First-principles data

KS2Sn (R-3m, rhombohedral), ε = +3% along [0001], all other strain components zero / DFT (PBE) / DOS near EF (about ±0.2 eV): 0.746 states/eV per atom / average Fermi velocity: 2.494 10⁵ m/s / strain energy per atom: 4.642 meV/atom / uniaxial stress σ (positive in tension): 1.836 GPa
HfSeTe, two-dimensional structure, in-plane εxx = εyy = +2.4% / r2SCAN meta-GGA / calculated energy gap: 0.6 eV
Ba5P4 (Pnma) / vdW-DF-cx / calculated smallest valence-to-conduction band gap at the same k-point: 1.037 eV
O8TaV3 (Cmmm, orthorhombic) / SevenNet-l3i5 (machine-learned potential) / bulk modulus B: 207 GPa
CdGePSb (R3m) / PET-OMAD-S (machine-learned potential) (remark: without LO-TO splitting) / highest phonon wavenumber at q = 0 (without LO–TO splitting): 291 cm⁻¹
OSb2Te2, two-dimensional structure / PBE+D3(BJ) / calculated energy gap: 0.9 eV
K2TaNbO6 (Fm-3m) / MACE-MPA-0 (machine-learned potential) (remark: without LO-TO splitting) / highest phonon wavenumber at q = 0 (without LO–TO splitting): 863 cm⁻¹
HfZrO4 (P-4m2), -1.6% biaxial strain in the (110) plane / DFT (PBE) / calculated smallest valence-to-conduction band gap at the same k-point: 4.276 eV